First-principles data

Compound; Space group; Theory; Remark; Result
Sn2CdBeP4; I-4; HSE06+SOC; -; intrinsic σ/τ at 900 K 0.00048 ×10¹⁸ per Ω m s
SnSe3; P21/m; r2SCAN+SOC; The undoped crystal's own electrons and holes change the coefficient by 10 μV/K or more up to 10²⁰ per cm³ at 300 K, up to 10²⁰ at 600 K and up to 10²¹ at 900 K, and the second set's often at heavier doping and lower temperature too. Those values hang on the overlap, and on giving electrons and holes the same relaxation time. r2SCAN can close a real gap. HSE06 gives these bands no gap; "intrinsic σ/τ along the most conductive axis at 300 K 56 ×10¹⁸ per Ω m s; intrinsic σ/τ along the most conductive axis at 600 K 61 ×10¹⁸ per Ω m s; intrinsic σ/τ along the most conductive axis at 900 K 69 ×10¹⁸ per Ω m s; σ_2/τ (undoped, 300 K) 49 ×10¹⁸ per Ω m s; σ_2/τ (undoped, 600 K) 55 ×10¹⁸ per Ω m s; σ_2/τ (undoped, 900 K) 65 ×10¹⁸ per Ω m s"
SnGaBaH; P3m1; HSE06+SOC; -; "undoped electrical conductivity over relaxation time along the a axis at 600 K 0.0055 ×10¹⁸ per Ω m s; undoped electrical conductivity over relaxation time along the a axis at 900 K 0.11 ×10¹⁸ per Ω m s; intrinsic c-axis conductivity per unit relaxation time (σ_c/τ) at T = 600 K 0.00088 ×10¹⁸ per Ω m s; intrinsic c-axis conductivity per unit relaxation time (σ_c/τ) at T = 900 K 0.021 ×10¹⁸ per Ω m s"
wurtz-stannite GaCd2AgSe4; -; HSE06+SOC; -; intrinsic σ/τ at 900 K 0.00052 ×10¹⁸ per Ω m s
AlInSrTe4; P4/nbm; r2SCAN+SOC; The undoped crystal's own electrons and holes change the coefficient by 10 μV/K or more up to 10¹⁸ per cm³ at 900 K, and the second set's often at heavier doping and lower temperature too. Those values hang on the gap, and on giving electrons and holes the same relaxation time. r2SCAN usually makes a gap too narrow. HSE06 gives these bands a gap of 1.27 eV; "intrinsic σ/τ at 600 K 0.00049 ×10¹⁸ per Ω m s; intrinsic σ/τ at 900 K 0.021 ×10¹⁸ per Ω m s"
InScS2; R-3m; HSE06+SOC; -; "undoped electrical conductivity over relaxation time along the a axis at 600 K 0.0014 ×10¹⁸ per Ω m s; undoped electrical conductivity over relaxation time along the a axis at 900 K 0.038 ×10¹⁸ per Ω m s; intrinsic c-axis conductivity per unit relaxation time (σ_c/τ) at T = 600 K 0.0040 ×10¹⁸ per Ω m s; intrinsic c-axis conductivity per unit relaxation time (σ_c/τ) at T = 900 K 0.099 ×10¹⁸ per Ω m s"
Ba2NF; R-3m; r2SCAN+SOC; The undoped crystal's own electrons and holes change the coefficient by 10 μV/K or more up to 10¹⁹ per cm³ at 900 K, and the second set's often at heavier doping and lower temperature too. Those values, of which some even have their sign reversed, hang on the gap, and on giving electrons and holes the same relaxation time. r2SCAN usually makes a gap too narrow. HSE06 gives these bands a gap of 1.89 eV; intrinsic σ/τ at 900 K 0.024 ×10¹⁸ per Ω m s
InZn3AgS5; P1; r2SCAN+SOC; -; "intrinsic σ/τ along the most conductive axis at 900 K 0.00014 ×10¹⁸ per Ω m s; σ_2/τ (undoped, 900 K) 0.00013 ×10¹⁸ per Ω m s; intrinsic conductivity per relaxation time σ/τ at 900 K along the least conductive axis 0.00012 ×10¹⁸ per Ω m s"
CaAl2Si2-type Mg2BaAs2; -; r2SCAN+SOC; -; "undoped electrical conductivity over relaxation time along the a axis at 900 K 0.0036 ×10¹⁸ per Ω m s; intrinsic c-axis conductivity per unit relaxation time (σ_c/τ) at T = 900 K 0.0013 ×10¹⁸ per Ω m s"
orthorhombic GeS; Pnma; HSE06+SOC; -; "undoped electrical conductivity over relaxation time along the a axis at 900 K 0.00059 ×10¹⁸ per Ω m s; intrinsic b-axis conductivity normalised by the relaxation time τ at 900 K 0.00030 ×10¹⁸ per Ω m s; intrinsic c-axis conductivity per unit relaxation time (σ_c/τ) at T = 900 K 0.00039 ×10¹⁸ per Ω m s"
Ir2SrGe2; I4/mmm; r2SCAN+SOC; The undoped crystal's own electrons and holes change the coefficient by 10 μV/K or more up to 10²¹ per cm³ at 300 K, up to 10²¹ at 600 K and up to 10²¹ at 900 K, and the second set's often at heavier doping and lower temperature too. Those values, of which some even have their sign reversed, hang on the overlap, and on giving electrons and holes the same relaxation time. HSE06 gives these bands no gap; "undoped electrical conductivity over relaxation time along the a axis at 300 K 240 ×10¹⁸ per Ω m s; undoped electrical conductivity over relaxation time along the a axis at 600 K 230 ×10¹⁸ per Ω m s; undoped electrical conductivity over relaxation time along the a axis at 900 K 230 ×10¹⁸ per Ω m s; intrinsic c-axis conductivity per unit relaxation time (σ_c/τ) at T = 300 K 460 ×10¹⁸ per Ω m s; intrinsic c-axis conductivity per unit relaxation time (σ_c/τ) at T = 600 K 460 ×10¹⁸ per Ω m s; intrinsic c-axis conductivity per unit relaxation time (σ_c/τ) at T = 900 K 460 ×10¹⁸ per Ω m s"
Cu2In2Te3S; C2; HSE06+SOC; -; "intrinsic σ/τ at 600 K 0.00069 ×10¹⁸ per Ω m s; intrinsic σ/τ at 900 K 0.021 ×10¹⁸ per Ω m s"
Cu2O; Imma; r2SCAN+SOC; The undoped crystal's own electrons and holes change the coefficient by 10 μV/K or more up to 10²⁰ per cm³ at 300 K, up to 10²¹ at 600 K and up to 10²¹ at 900 K, and the second set's often at heavier doping and lower temperature too. Those values, of which some even have their sign reversed, hang on the overlap, and on giving electrons and holes the same relaxation time. r2SCAN can close a real gap. HSE06 gives these bands a gap of 0.80 eV; "intrinsic c-axis conductivity per unit relaxation time (σ_c/τ) at T = 300 K 0.37 ×10¹⁸ per Ω m s; intrinsic c-axis conductivity per unit relaxation time (σ_c/τ) at T = 600 K 1.1 ×10¹⁸ per Ω m s; intrinsic c-axis conductivity per unit relaxation time (σ_c/τ) at T = 900 K 2.3 ×10¹⁸ per Ω m s"
V3AgO8; P21/m; r2SCAN+SOC; "The undoped crystal's own electrons and holes change the coefficient by 10 μV/K or more up to 10¹⁸ per cm³ at 600 K and up to 10²⁰ at 900 K, and the second set's often at heavier doping and lower temperature too. Those values, of which some even have their sign reversed, hang on the gap, and on giving electrons and holes the same relaxation time. r2SCAN usually makes a gap too narrow. HSE06 gives these bands a gap of 2.04 eV; The holes are so heavy that they may hop rather than move in bands, which the calculation assumes"; "intrinsic σ/τ along the most conductive axis at 600 K 0.0057 ×10¹⁸ per Ω m s; intrinsic σ/τ along the most conductive axis at 900 K 0.16 ×10¹⁸ per Ω m s; σ_2/τ (undoped, 600 K) 0.00091 ×10¹⁸ per Ω m s; σ_2/τ (undoped, 900 K) 0.018 ×10¹⁸ per Ω m s; intrinsic conductivity per relaxation time σ/τ at 600 K along the least conductive axis 0.00055 ×10¹⁸ per Ω m s; intrinsic conductivity per relaxation time σ/τ at 900 K along the least conductive axis 0.011 ×10¹⁸ per Ω m s"
Ga3Cs; I-4m2; r2SCAN+SOC; The undoped crystal's own electrons and holes change the coefficient by 10 μV/K or more up to 10¹⁹ per cm³ at 600 K and up to 10²⁰ at 900 K, and the second set's often at heavier doping and lower temperature too. Those values hang on the gap, and on giving electrons and holes the same relaxation time. r2SCAN usually makes a gap too narrow. HSE06 gives these bands a gap of 0.43 eV; "undoped electrical conductivity over relaxation time along the a axis at 300 K 0.020 ×10¹⁸ per Ω m s; undoped electrical conductivity over relaxation time along the a axis at 600 K 1.1 ×10¹⁸ per Ω m s; undoped electrical conductivity over relaxation time along the a axis at 900 K 4.9 ×10¹⁸ per Ω m s; intrinsic c-axis conductivity per unit relaxation time (σ_c/τ) at T = 300 K 0.0067 ×10¹⁸ per Ω m s; intrinsic c-axis conductivity per unit relaxation time (σ_c/τ) at T = 600 K 0.39 ×10¹⁸ per Ω m s; intrinsic c-axis conductivity per unit relaxation time (σ_c/τ) at T = 900 K 1.8 ×10¹⁸ per Ω m s"
Ga2SrAs2; P2/m; HSE06+SOC; -; "intrinsic σ/τ at 600 K 0.00090 ×10¹⁸ per Ω m s; intrinsic σ/τ at 900 K 0.025 ×10¹⁸ per Ω m s"